Simulation summary

an O vacancy near the interface of nitrided SiO2 on the polar faces of 4H-SiC, 2.3 Å into the amorphous SiO2 from interface 1, the Si face, (0001), of 4H-SiC against nitrided SiO2, total charge 0, reaction: among the atoms of Si-Si + HF, a step that breaks Si-Si and F-H and forms Si-H, Si-H and Si-F by r2SCAN (remark: one path at one site in one model; a more direct path may be much lower; not checked against measurements) → forward energy barrier 1.57 eV, reverse barrier 1.42 eV